Task: estimate the PBEsol result for cubic AlNi2Sc in Fm-3m, cubic (remark: not checked against measurements).
Answer: squared Drude plasma energy 28.8 eV²